DFT results

crystal, symmetry, case, functional, remark, result
InBrF2, "Cmcm, #63", -, r2SCAN+rVV10, -, ΔE_f -2.16 eV per atom
MgZrAs2Se6, P-3m1, -, r2SCAN+rVV10, -, crystallographic density D_x 5.17 g/cc; energy relative to competing phases 43 meV per atom; E_coh per atom 3.81 eV per atom
Mn23B6(110) slab, "Fm-3m, #225", -, r2SCAN, -, E_surf 2.12 J/m^2
Ba2Y2S5, "P-1, #2", -, r2SCAN, -, volume per atom 29.3 Å³ per atom
Sc2GaTiO6, "P63/mmc, #194", -, r2SCAN+U, -, magnetic moment per atom 0.00 μB/atom
RuO3, P21/c, -, r2SCAN+rVV10, the magnetic order is undecided, largest atomic magnetic moment 0.06 μ_B; J_s 0.02 T; unsigned degree of spin polarisation at E_F 10 %
Cu7MnFe10O24, "C2/m, #12", -, r2SCAN, -, volume per atom 10.4 Å³ per atom
Cs7Co7O16, "P-43m, #215", -, r2SCAN+U, -, ΔE_f -1.24 eV per atom
MgCd2As2, "P42/nmc, #137", -, r2SCAN+rVV10, -, shear modulus 23 GPa; modulus of elasticity in tension 60 GPa
β-Bi2O3, -, -, r2SCAN+rVV10, -, magnetic moment per atom 0.00 μB/atom
PtHf2S5, "Pm, #6", -, r2SCAN+rVV10, -, crystallographic density D_x 6.91 g/cc; energy relative to competing phases 49 meV per atom; E_coh per atom 5.79 eV per atom; DOS at E_F 0.10 per eV per atom
Cs2NiFeO4, "P-1, #2", -, r2SCAN+U, -, bulk modulus B 62 GPa
IrSbTe4, "P-1, #2", -, r2SCAN+rVV10, -, volume per atom 29.5 Å³ per atom
Zr3N4, "C2/m, #12", -, r2SCAN, -, ΔE_f -1.79 eV per atom
Sc2ZrFe3Ge3, "Pnma, #62", -, r2SCAN, -, shear modulus 71 GPa; modulus of elasticity in tension 176 GPa
Y2Mn3Si, "R-3m, #166", -, r2SCAN, -, shear modulus 52 GPa; modulus of elasticity in tension 123 GPa
Sr15Ni5O24, "Pmmm, #47", -, r2SCAN, -, volume per atom 14.0 Å³ per atom
Rb3Rh4F16, "P-4m2, #115", -, r2SCAN, -, crystallographic density D_x 4.33 g/cc; energy relative to competing phases 71 meV per atom; E_coh per atom 3.75 eV per atom; DOS at E_F 0.74 per eV per atom
MnCoAl2, "P42/mmc, #131", -, r2SCAN, -, volume per atom 12.5 Å³ per atom
Ti2VGa, "Fm-3m, #225", -, r2SCAN, -, volume per atom 15.6 Å³ per atom
Zr4V3CrAs4, "P4/mmm, #123", -, r2SCAN, -, ΔE_f -0.93 eV per atom
Pb5SnO8, "P2/m, #10", "light: 450, lifetime: 1, gap: HSE06, bands: semilocal", AMSET (on r2SCAN's bands), -, μ_n in the cell 33.4 cm2/V·s; μ_p in the cell 6.2 cm2/V·s
In5BiSb3As(10-11) slab, "R3m, #160", -, r2SCAN+rVV10, -, E_surf 0.51 J/m^2
La3GaP4, "P21/m, #11", -, r2SCAN+rVV10, -, volume per atom 24.4 Å³ per atom